Compound  Space group  Functional  Volume [Å³/atom]
Ga₃AlAs₃Sb  Cm, No. 8  GFN1-xTB (tight binding)  25
ZrSnSe₄  P2/m, No. 10  LDA  25
In₄AlSb₂As₃  C2, No. 5  PBE  31
ScInAl₂O₆  R3, No. 146  PBEsol  10